Computed values

With r2SCAN, we obtain for Ba_C in C (Fd3̄m, cubic) (charge state q = 0) a shortest Ba–C interatomic distance of 1.93 angstrom, a bond-stretching force constant k between Ba and its nearest C neighbor of 22.7 eV/Å², a Ba–C distance (2nd to 4th nearest C atoms) of 2.08 angstrom and a Ba–C stretching force constant for the 2nd to 4th nearest C atoms of 18.8 eV/Å².